Computed values

According to GGA-PBEsol, GaRhMn$_{2}$ (No. 123) has a density of states N(E) averaged over approximately E$_{F}$ ± 0.2 eV of 0.678 states/eV per atom, an average Fermi velocity of 3.126 10⁵ m/s, a spin polarisation in the vicinity of the Fermi level of -26.86 % and a maximum spin magnetic moment on a single atom of 3.275 Bohr magnetons. At the SevenNet-l3i5 (machine-learned potential) level, NbScSiGe (No. 26) shows a ΔH$_{f}$ of -0.6 eV per atom.